Calculated properties

| formula | case | functional | remark | shortest distance from the molecule's S to the surface's H [Å] | net Bader charge of the adsorbed molecule [e] |
|---|---|---|---|---|---|
| a-Si₃N₄ surface bearing 4.3 NH₂ groups and 4.3 NH groups per nm² | diethyl sulfide adsorbed, cell footprint 1.16 nm² | r2SCAN+rVV10 | one patch of a glass that a learned potential made; the slab has a lower form | 2.45 | 0.01 |